Simulation summary

DFT-LDA predicts that tungsten titanium selenide (WTiSe4) (#187) (remark: doubtful: it includes the strain energy of another functional's geometry) has an energy of formation of -0.8 eV/atom.
PET-MAD-S 1.6 (machine-learned potential) gives PbSiBi2 (#156) an energy of formation of 0.4 eV/atom.